First-principles data

wurtzite GaN (space group P63mc), vacancy of N, charge 0, spin 1/2, about Cs symmetry, nucleus: Ga with 3 N at 1.94 to 2.00 Å, 2.96 Å from the atom with the most spin / r2SCAN on HSE06 geometries / quadrupole coupling eQVzz/h of ⁶⁹Ga 23.7 MHz / net spin on the atom (in its Voronoi cell) 0.126 electrons